Simulation summary

When Si (Fd-3m) is measured, the shear modulus is 64.1 GPa, the Young's modulus is 163 GPa (single crystal, listed for {111} crack plane), the Poisson's ratio is 0.28 (298 K), the microindentation hardness is 1150 kgf/mm² and the longitudinal speed of sound is 8.43 km/s (approximate, anisotropic).
Q: What does PET-OMat-S (machine-learned potential) give for hexagonal diamond Si (P63/mmc)?
A: The G_Hill is 63.35 GPa, the E_VRH is 154.5 GPa, the structural energy difference relative to the Ia-3 form is -148.6 meV atom⁻¹, the ν (Hill average) is 0.220, the empirical Vickers hardness estimate is 9.566 GPa and the longitudinal sound velocity v_l (polycrystalline) is 8.788 km s⁻¹.